Computed values

Compound & Symmetry & Case & Theory & Result \\
\hline
BaMg$_2$Zn$_2$Si$_3$ & P$\bar{4}$m2, No. 115 & neutral $\mathrm{Si_{Mg}}$ defect, 32-atom simulation cell & AM05 & density of electronic states g(E) within roughly 0.4 eV on either side of the Fermi level 0.216 states/eV per atom \\
HfPbSi$_4$N$_8$ & P1, No. 1 & - & PBE & mean separation ⟨d⟩ between hafnium and its 4 closest neighbors 2.071 Å \\
BiSbSeTe$_2$ & C2/m, No. 12 & freestanding sheet, layer number N = 1 & PBE+D4 & energy of cleavage 0.44 J m-2 \\
InAlO$_3$ & R3c, No. 161 & (11$\bar{2}$0) surface, 7.7 Å thin film & PBEsol & mean distance to the closest neighbouring atom 1.906 Å; distance between the top and bottom atomic planes of the slab 6.998 Å; minimum interatomic distance 1.802 Å \\